{"formula": "monoclinic ZrO2", "sg": "P2_1/c", "case": "complex formed by Ta incorporated on the Zr sublattice and Cl incorporated on the O sublattice, charge -1, spin 1/2, on the O site with 3 Zr at a mean 2.09 Å, about C1 symmetry, nucleus: O with 3 Zr at 2.04 to 2.15 Å, 3.44 Å from the atom with the most spin", "xc": "r²SCAN on HSE06 geometries", "remark": "this charge is never the stable one", "∫(ρ↑ − ρ↓) dV over the atom's Voronoi cell [electrons]": 0.022}
{"formula": "(0001) face of beta-Si3N4 bearing 6.0 fluorine atoms and 6.0 NH groups per square nanometer", "case": "etch step (*N)2(*NH)SiF + HCl(g) → (*N)(*NH)SiClF + *NH (HCl breaking the Si-N back bond (to *N)), A_cell = 1.50 nm²", "xc": "r²SCAN+rVV10", "remark": "the saddle covers only a later part of the step", "Si-Cl distance at the transition state (a bond that the reaction forms) [Å]": 2.13, "N-H distance at the transition state (a bond that the reaction forms) [Å]": 1.02, "chlorine–hydrogen separation in the transition state for the bond that breaks [Å]": 3.83, "silicon–nitrogen separation in the transition state for the bond that breaks [Å]": 2.48}